ScSi in Pnma, #62; WC; density of states within about 0.2 eV of the Fermi level: 0.518 states/eV per atom